Pb17BiTi6O36 (No. 8) / r2SCAN+rVV10, without spin-orbit coupling, averaged at 300 K, over all directions / avg. mh* 10.73 m_e
CaSnF6 (P42/mcm) / r2SCAN+rVV10, averaged at 300 K / avg. mh* 3.75 m_e